DFT results

[ωB97M-V//ωB97X-D3(BJ)] gas-phase dissociation AlMeF2 → AlF2 + CH3 (remark: not checked against measurements): bond dissociation energy (BDE) at 0 K = 3.73 eV